First-principles data

We ran r2SCAN+rVV10 with HSE06 band edges on Y₂O₃(110) covered by Hf₂S(0001) (remark: this method failed a lab check: a barrier's change between two metals on one substrate) and found that its n-type SBH is 0.876 eV and its p-type SBH is 4.80 eV. When triclinic HfZrO₄(001) [baddeleyite (001)] covered by Ni₃Sn₄(100) is calculated with r2SCAN+rVV10 with HSE06 band edges (remark: this method failed a lab check: a barrier's change between two metals on one substrate), the n-type SBH is 1.36 eV and the p-type SBH is 4.01 eV. We ran r2SCAN+rVV10 with HSE06 band edges on the Sb(0001)/SrHfO₃(001) interface and found that its n-type SBH is 2.19 eV. When Y on InP(110) is calculated with r2SCAN with HSE06 band edges (remark: this method failed a lab check: a barrier's change between two contacts on one III–V crystal; this method failed a lab check: a barrier's change between two nitrides or other such compounds on Si or Ge), the n-type SBH is -0.180 eV and the p-type SBH is 1.52 eV. We ran r2SCAN+rVV10 with HSE06 band edges on La₂SiO₅(010) covered by Ru(0001) (remark: this method failed a lab check: a barrier's change between two metals on one substrate) and found that its n-type SBH is 2.83 eV and its p-type SBH is 3.41 eV. We ran r2SCAN+rVV10 with HSE06 band edges on P63/mmc Ta2AlC(0001) on P-4m2 HgCdTe2(100) [zincblende (110)] (remark: this method failed a lab check: a barrier's change between two metals on one substrate) and found that its n-type SBH is -0.558 eV and its p-type SBH is 0.991 eV. We ran r2SCAN+rVV10 with HSE06 band edges on La₂O₂Se(011̄1) covered by Fe₂B(101) (remark: this method failed a lab check: a barrier's change between two metals on one substrate) and found that its n-type SBH is 1.29 eV and its p-type SBH is 1.97 eV. We ran r2SCAN+rVV10 with HSE06 band edges on SiGe(110) covered by Ca(110) (remark: this method failed a lab check: a barrier's change between two metals on one substrate) and found that its n-type SBH is 0.522 eV and its p-type SBH is 0.486 eV. We ran r2SCAN+rVV10 with HSE06 band edges on La₂SiO₅(010) covered by Cr₃C(010) (remark: this method failed a lab check: a barrier's change between two metals on one substrate) and found that its n-type SBH is 2.18 eV and its p-type SBH is 4.06 eV. We ran r2SCAN with HSE06 band edges on RhGe on InAs(110) (remark: this method failed a lab check: a barrier's change between two contacts on one III–V crystal; this method failed a lab check: a barrier's change between two nitrides or other such compounds on Si or Ge) and found that its n-type SBH is -0.379 eV and its p-type SBH is 0.629 eV. We ran r2SCAN+rVV10 with HSE06 band edges on NaMgAs(001) covered by Fe₃C(110) (remark: this method failed a lab check: a barrier's change between two metals on one substrate) and found that its n-type SBH is 0.412 eV and its p-type SBH is 1.34 eV. When the Au(001)/MgO(001) interface is calculated with r2SCAN+rVV10 with HSE06 band edges, the n-type SBH is 4.27 eV.